Al2AsSb (P-4m2) by PBE+D3 => bulk elastic modulus 59 GPa
Co₃Ag (#47) by MACE-MPA-0 (machine-learned potential) => bulk elastic modulus 147 GPa
aluminum sulfide (#167) by DFT-PBE => bulk elastic modulus 96 GPa
tungsten disulfide (#227) by PET-MAD-S 1.6 (machine-learned potential) => bulk elastic modulus 90 GPa; vs expt.: WS2 (P63/mmc): bulk modulus = 61 GPa